Q: What does GGA-PBE give for ScInGaN3 [P3m1] (+1.5% uniaxial strain along [1-100])?
A: The mean transverse strain is -0.440 %.

Task: estimate the GGA-PBEsol result for monoclinic CsSrCl3 [No. 8] (ε_[100] = +0.75%, uniaxial).
Answer: mean transverse strain -0.270 %

Q: What does GGA-PBE give for trigonal Ti2CrN3 [No. 164] (ε_[0001] = +4.5%, uniaxial)?
A: The mean transverse strain is -0.988 %.

Q: What does GGA-PBE give for hexagonal Ta2NbN3 [No. 187] (ε_[1-100] = +1.6%, uniaxial)?
A: The mean transverse strain is -0.325 %.

Task: estimate the PBE+D3(BJ) result for romarchite (SnO) (ε_[001] = +1.6%, uniaxial).
Answer: mean transverse strain -0.114 %

Task: estimate the GGA-PBE result for trigonal HgZnS2 [No. 156] (ε_[11-20] = +2%, uniaxial).
Answer: mean transverse strain -0.623 %

Q: What does GGA-PBE give for shandite-type Ni3In2S2 (ε_[0001] = -1.5%, uniaxial)?
A: The mean transverse strain is 0.408 %.

Q: What does GGA-PBEsol give for CsMnCl3 [R-3m] (+3% uniaxial strain along [1-100]) (remark: not the ground state)?
A: The mean transverse strain is -0.658 %.

Task: estimate the GGA-PBE result for tetragonal SrAl4 [No. 139] (ε_[001] = -3%, uniaxial).
Answer: mean transverse strain 0.896 %

Q: What does GGA-PBE give for tetragonal Na4MgTe2Cl2 [No. 139] (ε_[110] = -1.5%, uniaxial)?
A: The mean transverse strain is 0.478 %.

Task: estimate the GGA-PBEsol result for trigonal InAlN2 [No. 156] (ε_[1-100] = +1.5%, uniaxial).
Answer: mean transverse strain -0.397 %

Task: estimate the r²SCAN result for trigonal Mg4GeSiO8 [No. 156] (ε_[0001] = -0.8%, uniaxial).
Answer: mean transverse strain 0.203 %

Task: estimate the GGA-PBEsol result for tetragonal Hf5C2N3 [No. 139] (ε_[001] = -1.2%, uniaxial).
Answer: mean transverse strain 0.180 %

Task: estimate the GGA-PBEsol result for tetragonal SrPbGe2O6 [No. 123] (ε_[001] = +1.5%, uniaxial).
Answer: mean transverse strain -0.415 %

Task: estimate the r²SCAN result for monoclinic ZrVC2 [No. 12] (ε_[100] = +1.6%, uniaxial).
Answer: mean transverse strain -0.496 %

Task: estimate the GGA-PBE result for HfZr4C2N3 [R-3m] (+3.6% uniaxial strain along [0001]).
Answer: mean transverse strain -0.775 %

Task: estimate the DFT-LDA result for tetragonal LiGaO2 [No. 123] (ε_[001] = -0.8%, uniaxial).
Answer: mean transverse strain 0.193 %

Task: estimate the GGA-PBEsol result for tetragonal Pd6AlBi [No. 123] (ε_[001] = -1.5%, uniaxial).
Answer: mean transverse strain 0.589 %

Task: estimate the PBE+D3(BJ) result for trigonal NbWS2Te2 [No. 156] (ε_[11-20] = +3%, uniaxial).
Answer: mean transverse strain -0.594 %

Q: What does GGA-PBE give for IrCo2Ni [P3m1] (+0.5% uniaxial strain along [1-100])?
A: The mean transverse strain is -0.145 %.

Task: estimate the rev-vdW-DF2 result for WMoSeSTe2 [P3m1] (+0.8% uniaxial strain along [11-20]).
Answer: mean transverse strain -0.169 %

Task: estimate the GGA-PBE result for tetragonal NbSi4C5 [No. 119] (ε_[001] = +1%, uniaxial).
Answer: mean transverse strain -0.298 %

Task: estimate the GGA-PBE result for tetragonal Mn2Sb [No. 129] (ε_[001] = +1.5%, uniaxial).
Answer: mean transverse strain -0.309 %

Q: What does GGA-PBEsol give for trigonal Ge5Si7 [No. 156] (ε_[1-100] = -1%, uniaxial)?
A: The mean transverse strain is 0.223 %.